PbSi5C6 in P31m
functional: GGA-PBEsol
energy of formation: 0.1 eV per atom